Calculated properties

We ran rVV10 on In2Te5(I) (Cc) and found that its bulk modulus K is 21 GPa.
We ran LDA on Hf(Zn) in cubic ZnTe (dopant: Hf, 25%) (remark: doubtful: the moment doesn't fit the electron count, so bands are partly filled on this k-mesh) and found that its net spin magnetic moment per cell is 0.925 Bohr magnetons and its max. atomic spin moment m_s is 0.551 Bohr magnetons.
When Zr6CN3 (C2) is calculated with PET-OMat-S (machine-learned potential), the E_form is -1.36 eV atom⁻¹.
We ran AM05 on Si(Al) (6-fold site) in Ba3Mg2Al7 (R-3m) (1-in-28 replacement) and found that its average DOS within approximately ±0.4 eV of the Fermi level is 0.460 states/eV per atom.
When S(Br) in K2PtBr4 (P4/mmm) (1-in-16 replacement) is calculated with r²SCAN, the net spin magnetic moment per cell is 1 Bohr magnetons.
When a (101) slab of CaFe2Si2 (I4/mmm) (3.6 Å thick layer) is calculated with GGA-PBEsol, the average DOS within approximately ±0.2 eV of the Fermi level is 0.961 states/eV per atom and the max. atomic spin moment m_s is 1.777 Bohr magnetons.
When a 2D sheet of CoI3 (R-3) (1L) is calculated with r²SCAN+rVV10, the E_form is -0.42 eV atom⁻¹.
When ScMoO2 (R-3m) is calculated with CHGNet 0.3.0 (machine-learned potential), the softest optical mode frequency at q = 0 (negative if unstable) is 107.8 1/cm.
When AsPSe3 (C2/m) is calculated with rev-vdW-DF2, the V/N is 23.0 Å^3/atom.
We ran PBEsol+DMFT on Co3Ni5 (Pmm2) and found that its max. long-lived d moment (PM state) is 1.000 Bohr magnetons and its max. d-shell μ_inst is 1.665 Bohr magnetons.
When V(Ta)× (4-fold site) in TaMoS3Te (Pm) (24-atom simulation cell, with respect to the elemental phases) is calculated with r²SCAN+rVV10, the energy of formation is 3.72 eV.
When V(O)× (site 2 of 4) in AsNbO4 (Pc) (24-atom simulation cell, with respect to the elemental phases) is calculated with HSE06, the energy of formation is 4.54 eV.
When a (10-10) slab of YScPt (P-62m) (18.3 Å thick layer) is calculated with r²SCAN+SOC (remark: doubtful: it includes the strain energy of another functional's geometry), the specific surface energy is 1.33 J m-2.
When a (100) slab of ScAgTe2O8 (Cmmm) (10.1 Å thick layer) is calculated with GGA-PBEsol, the specific surface energy is 1.40 J m-2.
We ran r²SCAN+rVV10 on P(Te) (site 1 of 4) in GeSc2Te4 (R3m) (dopant: P, 6.25%) and found that its average DOS within approximately ±0.4 eV of the Fermi level is 0.225 states/eV per atom.
When a neutral S vacancy (site 3 of 4) in Ta2NbWS8 (P-6m2) (36-atom cell) is calculated with r²SCAN+D3(BJ), the average outward relaxation of the first-neighbor shell around the defect is 0.202 Å and the maximum host-atom displacement is 0.554 Å.
We ran HSE06 on a (11-20) slab of MnNiSn (P63/mmc) (8.6 Å thick layer) and found that its average DOS within approximately ±0.2 eV of the Fermi level is 0.259 states/eV per atom, its spin polarization around the Fermi energy is 1.40 % and its max. atomic spin moment m_s is 4.405 Bohr magnetons.
We ran GGA-PBEsol on Ba2Hf3O8 (C2/m) (remark: doubtful) and found that its m_h* (harmonic average over directions) is 2.774 m_0.
When Sr3ZnPtO6 (R-3c) is calculated with HISS, the computed largest gap near E_F is 5.348 eV and the computed HOMO-LUMO gap is 5.348 eV.
We ran SevenNet-0 (machine-learned potential) on a neutral Se vacancy (next to 2 Mo and 1 Ti) in WTiMo2Se8 (Pmm2) (24-atom cell, from the pure elements) (remark: doubtful: it includes the strain energy of another functional's geometry) and found that its energy of formation is 1.91 eV.
When a neutral Ba vacancy (next to 4 Br and 2 Ge) in Ba4GeBr4 (C2/m) (27-atom cell, from the pure elements) is calculated with GGA-PBEsol, the energy of formation is 2.66 eV.
When Pt2Co4NiAl7 (Pm) is calculated with SevenNet-l3i5 (machine-learned potential), the E_form is -0.75 eV atom⁻¹.
When ZrCo6Si6 (P6/mmm) is calculated with GGA-PBEsol, the V/N is 11.7 Å^3/atom.
When V(Ir)× in CaRuIrSi2 (I-4m2) (25-atom simulation cell, with respect to the elemental phases) is calculated with LDA (remark: doubtful: it includes the strain energy of another functional's geometry), the energy of formation is 3.27 eV.
We ran GGA-PBEsol on In(Ga) in Sr3Ga3Si2SbO14 (P321) (1-in-6 replacement) and found that its computed largest gap near E_F is 3.417 eV and its computed HOMO-LUMO gap is 3.417 eV.
We ran HSE06 on a (10-10) slab of WB4 (P63/mmc) (5.1 Å thick layer) (remark: doubtful: it includes the strain energy of another functional's geometry) and found that its specific surface energy is 3.01 J m-2.
When a (100) slab of Hf6FeNi (I4/mmm) (6.7 Å thick layer) is calculated with r²SCAN, the average DOS within approximately ±0.2 eV of the Fermi level is 1.011 states/eV per atom.
When V(Al)× in Ni3CuAl2 (Cmmm) (36-atom simulation cell, with respect to the elemental phases) is calculated with r²SCAN, the energy of formation is 2.66 eV.
When In substituting for Sr (12-fold site) in Ruddlesden–Popper Sr3Ti2O7 (I4/mmm) (1 in 6) is calculated with PBEsol+U (remark: doubtful), the net spin magnetic moment per cell is 0.375 Bohr magnetons and the max. atomic spin moment m_s is 0.187 Bohr magnetons.
We ran GGA-PBEsol on Li2Ba2ZrS5 (C2/m) and found that its bulk modulus K is 45 GPa.
When Ca3NiGa3 (P-1) is calculated with r²SCAN, the a-axis lattice constant is 4.184 Å, the lattice parameter b is 5.930 Å and the c is 13.99 Å.
When Zr2MoW3O16 (P1) is calculated with GGA-PBEsol, the onset energy of strong light absorption (abs. coeff. 10/μm) is 3.340 eV, the reflectivity at 589 nm is 19.86 %, the index of refraction n for 589 nm light is 2.608, the Im(ñ) at 589 nm is 0.000, the index of refraction n for 193 nm light is 1.995 and the Im(ñ) at 193 nm is 1.296.